bixbyite In2O3 (Ia-3), (C_O + Ga_In) complex, charge +3, spin 1/2, on the In site with 6 O at a mean 2.19 Å, about C1 symmetry, nucleus: In with 5 O at 2.09 to 2.20 Å, with the most spin by r²SCAN on HSE06 geometries (remark: probably depends on the cell's size; the isotropic part lacks core polarization) -> isotropic part of the ¹¹⁵In hyperfine interaction 715 MHz, anisotropic ¹¹⁵In hyperfine interaction constant b (A∥ = a + 2b) 10.1 MHz
reaction Co(CO)3(NO)(g) + O3(g) → Co(s) + 3 CO2(g) + NO(g) by ωB97M(2) with measured sublimation enthalpies (remark: the same calculation in ωB97M-V missed its lab check) -> change in enthalpy on reaction, ΔH, at 298 K -6.30 eV
non-crystalline Ga-Zn oxide of metal composition Ga:Zn = 1:2, Zn atom (with a share of the trapped electrons; neighbours O at 1.93, 1.98 and 2.08 Å; nearest metal Zn at 2.43 Å; 1.8 Å from the defect) at an O vacancy (charge 0; the missing O was bonded to 1 Ga and 3 Zn; nearest metals Zn at 1.4 Å, Zn at 1.8 Å, Zn at 1.8 Å, Ga at 3.2 Å and Zn at 3.2 Å) by HSE06 ΔSCF on r²SCAN geometries (remark: not checked against measurements; a learned potential made the glass; includes a lasting rearrangement of the glass) -> Zn 2p BE shift vs. mean Zn BE of the defect-free film -0.12 eV
thermal ALD of MoSi2 on Mo/Si-terminated tetragonal MoSi2(110) from MoF5, then Si3H8, doses: 10 Pa for 2 s then 100 Pa for 10 s, with 5 s purges by a mean-field microkinetic model on optB88-vdW//rev-vdW-DF2 (worse than guessing on published processes) (remark: this model missed its lab check; growth from the precursor alone may be false; some by-products' volatility is assumed; self-limited growth; the amount may depend on the film's assumed reach) -> net growth per cycle of molybdenum at a deposition temperature of 300 °C 6.3 atoms/nm², net growth per cycle of silicon at a deposition temperature of 300 °C 13 atoms/nm², net growth per cycle of molybdenum at a deposition temperature of 400 °C 15 atoms/nm², net growth per cycle of silicon at a deposition temperature of 400 °C 29 atoms/nm²
non-crystalline In-Zn oxide of metal composition In:Zn = 1:2, O atom (bonded to 1 In and 4 Zn; to 1 In and 3 Zn without the defect; 3.97 Å from the defect) at an O vacancy (charge +2; the missing O was bonded to 2 In and 2 Zn; nearest metals Zn at 2.2 Å, Zn at 2.7 Å, In at 2.8 Å, In at 3.0 Å and Zn at 3.1 Å) by r²SCAN (remark: not checked against measurements; a learned potential made the glass; without the cell's charged background, about 0.2 eV higher per unit of positive charge; with the core hole its sign may differ) -> initial-state chemical shift of the O 1s binding energy from its mean in the defect-free film -0.01 eV, O 1s binding energy shift in the initial-state approximation, relative to the same atom without the defect 0.13 eV
gas-phase dissociative ionization e⁻ + Se(OiPr)2 → Se(OiPr)⁺ + OiPr + 2 e⁻ by B2GP-PLYP-D3(BJ)//ωB97X-D3(BJ) (remark: not checked against measurements) -> Eth (thermochemical, 0 K) 10.79 eV
Al2O3-covered Si(001), O atom (bonded to 3 Al at 1.72 to 2.02 Å; 2.4 Å from the defect's centre; 2.3 Å into the amorphous Al2O3 from the interface) at an O vacancy (charge 0; 3.8 Å into the amorphous Al2O3 from the interface) in a stack by r²SCAN ΔSCF on HSE06 geometries (remark: atoms' shifts narrowly missed their lab check; one small model of the interface; includes a wider rearrangement of the stack) -> O 1s chemical shift from the average binding energy in the bulk-like region of the amorphous Al2O3 in the absence of the defect -0.98 eV
Zr–O bond cleavage in Zr(OH)3-OZr(OH)3 (a cluster model of ZrO2) by HF in aqueous solution, 1 further explicit water, [etchant] = 1 M, path with the metal binding the incoming group first by PBE0-D3(BJ)/SMD//B3LYP-D4 (remark: this method missed its lab check; no saddle was found, so a constrained structure stands in for it; includes the metal's uptake of water; the metal may hold too few waters; forms with a further bridge, which can be much lower, were left out) -> Gibbs energy ΔG of the Zr–O bond-breaking transition state TS3 at 25 °C referenced to infinitely separated reactants -13.9 kJ mol⁻¹